First-principles data

NiCuAl2 (P4/mmm) / PBE (remark: without LO-TO splitting) / highest phonon wavenumber at q = 0 (without LO–TO splitting) 341 cm^-1
CoAl₇ (P2/m, no. 10) / MEAM (force field) (remark: without LO-TO splitting) / highest phonon wavenumber at q = 0 (without LO–TO splitting) 382 cm^-1
PbCdTe2 (R-3m) / PET-OMat-S (machine-learned potential) (remark: without LO-TO splitting) / highest phonon wavenumber at q = 0 (without LO–TO splitting) 107 cm^-1
ThRu₂Ge₂ (I4/mmm, no. 139) / PBEsol (remark: without LO-TO splitting) / highest phonon wavenumber at q = 0 (without LO–TO splitting) 290 cm^-1
ordered Mg₀.₈Zn₀.₂O (Immm, no. 71) / PBE (remark: without LO-TO splitting) / highest phonon wavenumber at q = 0 (without LO–TO splitting) 597 cm^-1
Si₃Ge₂Sn (P3m1, no. 156) / PET-OMat-S (machine-learned potential) (remark: without LO-TO splitting) / highest phonon wavenumber at q = 0 (without LO–TO splitting) 450 cm^-1
Al₅GaN₆ (P31m, no. 157) / SevenNet-l3i5 (machine-learned potential) (remark: without LO-TO splitting) / highest phonon wavenumber at q = 0 (without LO–TO splitting) 717 cm^-1
CaZrO₃ (calcium zirconate) (P3m1, no. 156) / PBE (remark: without LO-TO splitting) / highest phonon wavenumber at q = 0 (without LO–TO splitting) 612 cm^-1
Bi4PO4Cl (C2/m) / SevenNet-l3i5 (machine-learned potential) (remark: without LO-TO splitting) / highest phonon wavenumber at q = 0 (without LO–TO splitting) 466 cm^-1
VWSi₄ (Cmmm, no. 65) / PET-OMat-S (machine-learned potential) (remark: without LO-TO splitting) / highest phonon wavenumber at q = 0 (without LO–TO splitting) 417 cm^-1
PtPdSi₂ (Pmn2₁, no. 31) / PET-OMAD-S (machine-learned potential) (remark: without LO-TO splitting) / highest phonon wavenumber at q = 0 (without LO–TO splitting) 396 cm^-1
Ni₂Cu₅ (C2/m, no. 12) / EAM (force field) (remark: without LO-TO splitting) / highest phonon wavenumber at q = 0 (without LO–TO splitting) 247 cm^-1